DFT results

Crystal, Functional, HSE06 fully quasi-harmonic mean linear CTE at 300 K [10⁻⁶/K], experiment
α-PbO2-type GeO2, fully quasi-harmonic phonons in HSE06 (with r²SCAN's k-mesh correction), 5.1, GeO2 (amorphous): linear thermal expansion coefficient = 7.6 10⁻⁶/K (298 to 573 K)